Computed values

Task: estimate the DFT (r2SCAN) result for orthorhombic BaRu₂Ga₅ (No. 71) (-0.5% biaxial strain in the (001) plane).
Answer: average volume per atom 20.8 Å^3/atom